Computed values

Calculations on HAs3O8 (space group P1) with r2SCAN+D4 yield a G-modulus of 27 GPa and an elastic modulus of 63 GPa. With r2SCAN+rVV10, we obtain for Al$_{11}$Cs$_3$O$_{18}$ (space group P-3m1) a formation energy per atom of -3.12 eV/atom. In the lab, WTe2 (orthorhombic, Pmn21) shows a density of 9.43 g/cm³ (298 K). With r2SCAN+rVV10, we obtain for 2H-tungsten telluride a theoretical density of 9.46 g/cc, an energy above the convex hull of competing phases of 30 meV atom⁻¹ and a cohesive energy of the solid of 4.55 eV/atom. With DD-r2SCANH with spin-orbit coupling, we obtain for CuGa2TaN4 (space group Pmn21) a calculated energy gap of 2.50 eV. Calculations on Nb$_4$Li$_2$O$_{11}$ (100) (space group C2/c) with r2SCAN yield an E$_{vac}$ − E$_{VBM}$ of 8.42 eV. Calculations on Ga$_6$Co$_5$Mn (space group Immm) with r2SCAN yield a maximum atomic magnetic moment μ$_{max}$ of 3.36 μB, a magnetisation μ$_{0M}$ of 0.00 T, an abs((N_↑ − N_↓)/(N_↑ + N_↓)) at E$_F$ of 0.00 % and an E(lowest non-FM order) − E(FM) of -17 meV per magnetic atom. With r2SCAN, we obtain for CsLiPt4Al8 (space group R-3m) a volume of 19.2 Å^3/atom. Calculations on VKN$_2$ (space group C2/c) with r2SCAN+rVV10 yield a volume of 16.6 Å^3/atom.